Within r2SCAN+rVV10, RbK₂TlI₄ in No. 10 is found to have a phonon contribution to the Helmholtz free energy (T = 50 K) of 9 meV per atom, a phonon contribution to the Helmholtz free energy (T = 100 K) of -3 meV per atom, a phonon contribution to the Helmholtz free energy (T = 200 K) of -43 meV per atom, a phonon contribution to the Helmholtz free energy (T = 298 K) of -95 meV per atom, a phonon contribution to the Helmholtz free energy (T = 600 K) of -301 meV per atom and a phonon contribution to the Helmholtz free energy (T = 1000 K) of -634 meV per atom.
Within r2SCAN meta-GGA, La3OsO7 in Cmcm is found to have a NN Os–O separation of 1.97 Å and a NN La–O separation of 2.33 Å.
Na₂Ca₃Ta₂O₉ in No. 155 was studied in r2SCAN meta-GGA (remark: signs depend on the cell's orientation), where its piezoelectric modulus d11 equals 2.9 pC/N and its piezoelectric modulus d14 equals -4.7 pC/N.
Within r2SCAN+SOC, mobile electrons in germanium diarsenide in No. 55 (remark: The undoped crystal's own electrons and holes change the coefficient by 10 μV/K or more up to 10¹⁸ per cm³ at 900 K, and the second set's often at heavier doping and lower temperature too. Those values hang on the gap, and on giving electrons and holes the same relaxation time. r2SCAN usually makes a gap too narrow. HSE06 gives these bands a gap of 1.24 eV) is found to have a Seebeck coefficient at 300 K and a carrier concentration of 1e+18 cm⁻³ of -378 μV/K, a Seebeck coefficient at 300 K and a carrier concentration of 1e+19 cm⁻³ of -204 μV/K, a Seebeck coefficient at 300 K and a carrier concentration of 1e+20 cm⁻³ of -109 μV/K and a Seebeck coefficient at 300 K and a carrier concentration of 1e+21 cm⁻³ of -43 μV/K.
MgHg2Te3 in Cc was studied in r2SCAN+rVV10 (remark: without LO-TO splitting), where its highest phonon wavenumber at q = 0 (without LO–TO splitting) equals 259 1/cm.
LiSrBi in No. 62 (at 300 K) was studied in r2SCAN+rVV10, where its lattice thermal conductivity κL in the a direction equals 2.7 W/mK, its LTC along the b-axis equals 3.3 W/mK and its lattice part of the thermal conductivity along c equals 2.0 W/mK.
Within r2SCAN meta-GGA, Na₄Sn₂Si₃O₁₂ in No. 167 is found to have a single-axis rms displacement u_rms (Na, 0 K) of 0.073 Å, a single-axis rms displacement u_rms (Sn, 0 K) of 0.030 Å, a single-axis rms displacement u_rms (Si, 0 K) of 0.040 Å and a single-axis rms displacement u_rms (O, 0 K) of 0.062 Å.
P-type transport in BaBiBS₄ in No. 12 was studied in HSE06+SOC, where its max. power factor/τ (T = 300 K) equals 6.1 ×10¹⁰ W/(m K² s), its max. power factor/τ (T = 600 K) equals 13 ×10¹⁰ W/(m K² s) and its max. power factor/τ (T = 900 K) equals 18 ×10¹⁰ W/(m K² s).
Mobile electrons in CaRh₂O₄ in No. 62 was studied in r2SCAN+SOC (remark: The undoped crystal's own electrons and holes change the coefficient by 10 μV/K or more up to 10¹⁸ per cm³ at 900 K, and the second set's often at heavier doping and lower temperature too. Those values hang on the gap, and on giving electrons and holes the same relaxation time. r2SCAN usually makes a gap too narrow. HSE06 gives these bands a gap of 2.76 eV), where its max. power factor/τ (T = 300 K) equals 9.7 ×10¹⁰ W/(m K² s), its max. power factor/τ (T = 600 K) equals 22 ×10¹⁰ W/(m K² s) and its max. power factor/τ (T = 900 K) equals 30 ×10¹⁰ W/(m K² s).
Within r2SCAN meta-GGA, Ca10V6O25 in P-6 (remark: has imaginary modes) is found to have a high-frequency dielectric constant of 3.36, a lattice contribution to the static dielectric constant of 6.90, a refractive index n of 1.83, an optical anisotropy Δn of 0.016, a R (below Eg) of 0.087 and an electronic polarizability of 61.8 Å³ per formula unit.
Sc₂RuAg in No. 123 was studied in r2SCAN meta-GGA, where its plasma frequency along the a axis equals 4.2 eV and its c-axis plasma frequency equals 6.5 eV.
P-type transport in melilite-type Na₂ZnV₂O₇ was studied in r2SCAN+SOC, where its Seebeck coefficient at 600 K and a carrier concentration of 1e+18 cm⁻³ equals 768 μV/K, its Seebeck coefficient at 600 K and a carrier concentration of 1e+19 cm⁻³ equals 569 μV/K, its Seebeck coefficient at 600 K and a carrier concentration of 1e+20 cm⁻³ equals 372 μV/K and its Seebeck coefficient at 600 K and a carrier concentration of 1e+21 cm⁻³ equals 177 μV/K.
Within r2SCAN meta-GGA, lisiguangite (BiCuPtS₃) (remark: signs depend on the cell's orientation) is found to have an electronic part of the linear electro-optic coefficient r63 of 1.59 pm/V, an electronic part of the linear electro-optic coefficient r52 of 1.61 pm/V and an electronic part of the linear electro-optic coefficient r41 of 1.41 pm/V.
HgBeSe₂ in No. 122 was studied in r2SCAN+SOC, where its intrinsic Seebeck coefficient at 900 K equals -474 μV/K.
InAlAs2 in R3m was studied in HSE06+SOC, where its intrinsic σ/τ along the a axis at 900 K equals 0.0014 ×10¹⁸ per Ω m s and its intrinsic σ/τ along c at 900 K equals 0.0010 ×10¹⁸ per Ω m s.
Within r2SCAN+rVV10, Mg₄TeSe₂S in No. 115 is found to have an energy above the ground-state hull of 48 meV per atom, a cohesive energy Ec of 3.65 eV per atom, a density ρ of 3.22 g/cm3 and a formation energy E_f calculated with spin–orbit coupling (SOC) of -1.368 eV per atom.
CuFe2InSe4 in I-42m was studied in r2SCAN meta-GGA (remark: may be too low, without LO-TO splitting), where its maximum phonon wavenumber equals 234 1/cm.
Within r2SCAN meta-GGA, HgBeS₂ in No. 8 (remark: signs depend on the cell's orientation) is found to have a piezoelectric modulus e11 of 0.43 C m⁻², a piezoelectric modulus e12 of -0.04 C m⁻², a piezoelectric modulus e13 of -0.18 C m⁻², a piezoelectric modulus e15 of 0.21 C m⁻², a piezoelectric modulus e24 of -0.18 C m⁻² and a piezoelectric modulus e26 of -0.19 C m⁻².
Within HSE06+SOC, bulk Janus 3R-molybdenum sulfoselenide is found to have an intrinsic Seebeck coefficient at 900 K of -81 μV/K.
Co 2p in Heusler Co₂FeGe in No. 225 (reference: CoTe2, in space group 164) was studied in r2SCAN meta-GGA, where its Fermi-referenced EB equals 778.78 eV, its chemical shift of the core level equals 0.72 eV, its core-level binding energy shift due to initial-state effects equals 0.81 eV and its screening correction to the initial-state core-level shift equals -0.09 eV.
calcium magnesium nitride in No. 164 was studied in r2SCAN meta-GGA, where its highest longitudinal-optic (LO) polar mode frequency equals 657 1/cm.
K₂AuP in No. 63 was studied in r2SCAN+rVV10, where its mean K on-site force constant equals 31 N/m, its mean Au on-site force constant equals 96 N/m and its mean P on-site force constant equals 111 N/m.
Mobile electrons in indium monoiodide in No. 63 was studied in HSE06+SOC, where its max. power factor/τ (T = 300 K) equals 9.7 ×10¹⁰ W/(m K² s), its max. power factor/τ (T = 600 K) equals 36 ×10¹⁰ W/(m K² s) and its max. power factor/τ (T = 900 K) equals 68 ×10¹⁰ W/(m K² s).
Within HSE06+SOC, p-type transport in K₃Sb₂(NO₃)₂F₇ in No. 12 (remark: The holes are so heavy that they may hop rather than move in bands, which the calculation assumes) is found to have a Seebeck coefficient at 300 K and a carrier concentration of 1e+18 cm⁻³ of 730 μV/K, a Seebeck coefficient at 300 K and a carrier concentration of 1e+19 cm⁻³ of 531 μV/K, a Seebeck coefficient at 300 K and a carrier concentration of 1e+20 cm⁻³ of 332 μV/K and a Seebeck coefficient at 300 K and a carrier concentration of 1e+21 cm⁻³ of 122 μV/K.
Within r2SCAN meta-GGA, CrB-type tantalum monoboride (at 600 K) is found to have a cutoff frequency for 50% of the phonon heat transport of 152 1/cm and a cutoff frequency for 90% of the phonon heat transport of 198 1/cm.
Within r2SCAN meta-GGA, the Cu 2p core level of delafossite LaCuO2 in R-3m (reference: copper, in space group 225) is found to have a binding energy EB (E_VBM = 0) of 932.13 eV, a chemical shift of the core level of -0.57 eV, a core-level binding energy shift due to initial-state effects of -1.83 eV and a screening correction to the initial-state core-level shift of 1.26 eV.
Within r2SCAN meta-GGA, CsSb(PO₄)₂ in No. 147 (at 300 K) is found to have a 50% thermal conductivity accumulation frequency at 100 nm grain size of 79 1/cm and a 90% thermal conductivity accumulation frequency at 100 nm grain size of 273 1/cm.
TiAl3-type TaNi₃ (at 600 K) was studied in r2SCAN meta-GGA (remark: metallic, and in good metals electrons carry most of the heat; by r2SCAN, their part is 76 W/(m K) at 300 K; the lattice part leaves out scattering by electrons, so may be too high), where its lattice thermal conductivity (kL) equals 7.0 W/mK, its isotopically pure κph equals 7.2 W/mK, its lattice contribution to the thermal conductivity with 100 nm grains equals 5.6 W/mK, its lattice thermal diffusivity αL equals 2.1 mm²/s, its volumetric heat capacity at constant volume equals 3.39 MJ/(m³ K) and its heat-capacity-weighted anharmonic phonon linewidth as a percentage of frequency equals 1.3.
Within r2SCAN+SOC, p-type transport in LiCuO in No. 139 (remark: The undoped crystal's own electrons and holes change the coefficient by 10 μV/K or more up to 10¹⁸ per cm³ at 900 K, and the second set's often at heavier doping and lower temperature too. Those values hang on the gap, and on giving electrons and holes the same relaxation time. r2SCAN usually makes a gap too narrow. HSE06 gives these bands a gap of 2.29 eV) is found to have a Seebeck coefficient at 900 K and a carrier concentration of 1e+18 cm⁻³ of 785 μV/K, a Seebeck coefficient at 900 K and a carrier concentration of 1e+19 cm⁻³ of 599 μV/K, a Seebeck coefficient at 900 K and a carrier concentration of 1e+20 cm⁻³ of 402 μV/K and a Seebeck coefficient at 900 K and a carrier concentration of 1e+21 cm⁻³ of 216 μV/K.
CrTiNbO₆ in No. 102 was studied in r2SCAN+U, where its energy above the ground-state hull equals 7 meV per atom and its density ρ equals 4.97 g/cm3.
magnesium orthogermanate in No. 227 was studied in r2SCAN meta-GGA, where its (∂Eg/∂T)_V at 300 K equals -0.61 meV/K, its constant-volume zero-point band-gap renormalisation equals -539 meV and its electron-phonon renormalization of the band gap at 300 K (fixed lattice) equals -623 meV.
Within HSE06 hybrid DFT, CsReO4 in Pnma is found to have a high-frequency dielectric constant of 2.56, a refractive index n of 1.60, an optical anisotropy Δn of 0.010, a R (below Eg) of 0.053 and an electronic polarizability of 10.1 Å³ per formula unit.